DFT results

formula & symmetry & system & theory & remark & result \\
\hline
the gas-phase ion-pair formation e⁻ + Rh(acac)(C2H4) → Rh(C2H4)⁺ + acac⁻ + e⁻ & - & acac: acetylacetonato & ωB97M-V//ωB97X-D3(BJ) & not checked against measurements & 0 K thermochemical threshold energy 7.68 eV \\
an extra Ru atom in amorphous Ga2O3 & - & mean over cells' lowest sites & r2SCAN+rVV10 on r2SCAN geometries & not checked against measurements; a learned potential made the glass; charge or spin leaves the guest in some cells; an electronic state is unsure; a charge between them is left out, as it didn't stay on the guest; inside a band & transition level (1+/1-) above E$_{v}$ 2.65 eV \\
amorphous Ta$_{2}$O$_{5}$ film surface with an areal OH density of 4.7/nm² & - & reaction Ru(EtCp)2 → Ru(EtCp)* + EtCp* (Ru(EtCp)2 = bis(ethylcyclopentadienyl)ruthenium), 10 Pa gas pressure, 1.27 nm² cell & transition-state theory on ωB97M-V//r2SCAN+rVV10 & r2SCAN+rVV10 missed its lab check on sticking probabilities; a lower path may exist; one patch of a glass that a learned potential made; the slab has a lower form; with estimated vibrations & log10 of the first-order rate constant for reaction of the adsorbed species, in s⁻¹, at 250 °C -18.0 \\
polar orthorhombic (Pca21) ZrO$_{2}$ with Sr on 3.12% of the cation sites and Ta on 6.25% of the cation sites & - & stress-free, Zr$_{29}$Ta$_{2}$SrO$_{64}$ SQS supercell, one configuration & r2SCAN+rVV10 & not checked against measurements & direction-averaged optical permittivity 5.07 \\
ferroelectric orthorhombic hafnium oxide & - & vacancy on the O sublattice (V$_{\mathrm{O}}$), 4-fold Hf-coordinated O site, mean distance 2.18 Å, total magnetic moment 1 μB for q = +1 and 0 μB for q = 0, metastable configuration for q = +1 & r2SCAN & this method missed its lab check & donor level (1+/0) above E$_{v}$ 3.10 eV; donor level (1+/0) below E$_{c}$ 1.84 eV \\
substitutional F on the O site in amorphous Ga-Zn-O (Ga:Zn = 2:1) & - & in place of an O atom that had three Ga nearest neighbors at 1.89, 1.93 and 1.96 Å & r2SCAN & a learned potential made the glass; not checked against measurements; one site in one model & energy change on filling the oxygen vacancy from ½F$_{2}$ (charge 0 before and +1 after, Fermi level at the conduction band edge, negative if favourable) -5.10 eV; energy change on filling the oxygen vacancy from ½F$_{2}$ (charge +2 before and +1 after, Fermi level at the conduction band edge, negative if favourable) -4.27 eV \\
alpha-silicon nitride & P31c, No. 159 & Ta at the Si position (Ta$_{\mathrm{Si}}$), 6c Wyckoff site, 4 N neighbors, mean distance 1.74 Å & DD-RSH-CAM & this method missed its lab check on levels & ZPL for capture of a valence-band hole (initial charge state 0) 4.02 eV; reorganization energy for hole capture by the q = 0 defect 0.70 eV; average phonon energy for hole capture in charge state 0 114 meV; S (Huang–Rhys, lower bound) for h⁺ capture at q = 0 6.1; classical barrier for nonradiative hole capture in charge state 0 3.96 eV; luminescence peak if a centre of charge 0 captures a hole radiatively 3.32 eV \\
Ge$_{2}$H$_{4}$(g) dissociating to GeH$_{2}$(g) + GeH$_{2}$(g) & - & parent molecule: digermene & CCSD(T)//ωB97X-D3(BJ) & not checked against measurements & bond dissociation energy at 0 K 1.91 eV \\
diamond cubic Si & Fd-3m & Bi on Si's site next to interstitial C, charge +1, atom: C with 3 Si at 1.74 to 1.81 Å, part of the defect & PBEsol ΔSCF on r2SCAN geometries & such values missed their lab check; one k-point can split like atoms by about 0.3 eV & C 1s XPS chemical shift vs. C on the Si site (q = 0) -2.03 eV \\
amorphous Al$_{2}$O$_{3}$ film surface with an areal OH density of 7.2/nm² & - & reaction Mo(C6H6)2 → Mo(C6H6)* + C6H6 at a full inhibitor layer of acetic acid (bound by AcOH + OH* → C2H3O2* + H2O; 5.4 per nm²), 10 Pa gas pressure, 1.11 nm² cell & transition-state theory on HSE06-D3(BJ)//r2SCAN+rVV10 & not checked against measurements; a structure isn't fully relaxed; from a constrained structure, not a true saddle; one patch of a glass that a learned potential made; the reference layer relaxed to a lower form; the separated products may be too high; the slab has a lower form; the true top may be higher; with estimated vibrations & base-10 logarithm of the per-site net rate in s⁻¹ at 150 °C, assuming no competing reactions -43.4; base-10 logarithm of the per-site net rate in s⁻¹ at 250 °C, assuming no competing reactions -34.9; base-10 logarithm of the per-site net rate in s⁻¹ at 350 °C, assuming no competing reactions -29.1 \\
low quartz (silica) & - & B–C defect pair (B$_{\mathrm{Si}}$–C$_{\mathrm{O}}$), lowest-energy configuration for each charge state & DD-r2SCAN & the supercell may bias an open shell's anisotropy; not checked against measurements & sensitivity of the defect formation energy to biaxial tensile strain in the (001) plane, charge state -1, electron chemical potential at the VBM -4 meV/%; strain derivative of the defect formation energy for uniaxial stress along [100] (tensile strain positive), charge state -1, E$_{F}$ at the VBM, minimum over defect orientations -23 meV/%; maximum strain derivative of the defect formation energy over orientations, uniaxial tension along [100], charge state -1, Fermi level at the VBM 21 meV/% \\
the reaction H2* + F* → HF* + H* on Mo(321) & - & - & rev-vdW-DF2 & this method missed its lab check & activation energy E$_{a}$ (reference: reactants adsorbed separately) 1.39 eV \\
K2Mg5Sn3 & I4/mmm & r2SCAN structure & HSE06 & - & resistivity–mean free path product for transport along a, constant-λ approximation 61.2 ×10⁻¹⁶ Ω m²; ρ₀λ product along c (constant mean free path approximation) 484 ×10⁻¹⁶ Ω m²; product of bulk resistivity and electron mean free path ρ$_{0λ}$ (constant λ, conductivity averaged over directions) 86.4 ×10⁻¹⁶ Ω m² \\
wurtzite AlN with Ga on 16.7% of the cation sites and Y on 16.7% of the cation sites & - & stress-free, one quasi-random Al32Ga8Y8N48 cell & r2SCAN+rVV10 & - & mean Born effective charge of nitrogen at right angles to the c axis -2.70 e; mean Born dynamical charge of N along [0001] or [001] (c axis) -2.82 e \\
the gas-phase dissociative electron attachment e⁻ + CHF2CHF → CHF2⁻ + CHF & - & parent molecule: 1,2,2-trifluoroethyl radical & ωB97M-V//ωB97X-D3(BJ) & not checked against measurements & 0 K thermochemical threshold energy 2.97 eV \\
tetragonal (P42/nmc) Hf$_{0.5}$Zr$_{0.5}$O$_{2}$ with uncompensated O vacancies on 3.12% of the O sites & - & in-plane lattice fixed to the polar phase's (111) plane at 0% biaxial strain, most stable orientation of this phase, one Hf$_{16}$Zr$_{16}$O$_{62}$ special quasirandom structure & LDA & the same calculation in r2SCAN+rVV10 missed its lab check & average low-frequency dielectric constant at constant strain 48.3; out-of-plane static permittivity at fixed strain, fourfold axis about 55° from the film normal 50.6; smallest principal static relative permittivity, strain-clamped 19.5; intermediate principal value of the clamped static dielectric tensor 56.0; highest principal component of the static clamped-strain permittivity 69.4 \\